Q: What does DFT (PBE) give for the (10-10) facet of rhombohedral CoAg (space group R-3m) (3.9 Å film)?
A: The net magnetic moment μ is 0.95 Bohr magnetons per atom.

Task: estimate the r2SCAN meta-GGA result for the (100) facet of D023 ZrAl3 (space group I4/mmm) (8.0 Å film) (remark: doubtful: it includes the strain energy of another functional's geometry).
Answer: surface formation energy 1.82 J/m²